Computed values

AlWMo in I4mm, (100) surface, 8.1 Å film by r²SCAN -> DOS within ~0.2 eV of EF 0.740 states/eV per atom
D022 tantalum trialuminide, (100) surface, d_slab = 3.8 Å by RPBE (remark: doubtful) -> DOS within ~0.2 eV of EF 0.981 states/eV per atom
Zr3Al in P63/mmc, (0001) surface, 10.0 Å film by r²SCAN -> DOS within ~0.2 eV of EF 1.416 states/eV per atom
Ba₂IrO₄, (001)-cut slab, roughly 13 angstroms thick, using the ordered phase's crystallographic axes by revPBE -> DOS within ~0.2 eV of EF 0.527 states/eV per atom